Computed values

Within r²SCAN+U, CuNiO2 (space group C2/m) is found to have a G-modulus of 71 GPa and a Young's modulus of 188 GPa.